GGA-PBEsol gives a substitutional phosphorus impurity at the silicon site (site 2 of 3) in ordered Ge0.8125Si0.1875 (space group Cm) (1 out of 12) an a of 6.905 Å, a lattice parameter b of 3.984 Å, a cell length c of 26.00 Å, an average distance from the impurity site to the 4 nearest atoms of 2.428 Å and a lattice volume change on a per-atom basis of 0.223 %.

r²SCAN gives a substitutional rhenium impurity at the molybdenum site in MoTiSi (space group Pnma) (1 out of 8) an a of 6.733 Å, a lattice parameter b of 3.339 Å, a cell length c of 8.032 Å, an average distance from the impurity site to the 10 nearest atoms of 2.704 Å and a lattice volume change on a per-atom basis of -0.541 %.